crystal	case	theory	remark	¹¹⁵In NQCC (C_Q) [MHz]
amorphous InGaZnO4	In atom (bonded to 6 O; 3.10 Å from the defect) at interstitial H (charge -1; as H on metal; nearest metals In at 1.9 Å, Zn at 2.1 Å, Ga at 2.1 Å, Zn at 2.3 Å and In at 3.1 Å)	HSE06 on r²SCAN geometries	such values missed their lab check, which had only other elements; a learned potential made the glass; usually not the lowest form at this charge	160